compound  symmetry  case  method  remark  result
In4AlP2As3  Cm  -  DFT (PBEsol)  -  theoretical E_LUMO − E_HOMO 0.119 eV
Ba3In5  P63/mmc  neutral In_{Ba} (18-fold site), 32 atoms/cell  HISS  -  density of states within about 0.4 eV of the Fermi energy 0.439 states/eV per atom
VCr2CoRh4  I4/mmm  -  DFT (PBEsol)  doubtful  net magnetization 0.17 μB/atom
2H-WTe2  P63/mmc  As substituting for W, 1 in 8  DFT-LDA  -  theoretical E_LUMO − E_HOMO 0.000 eV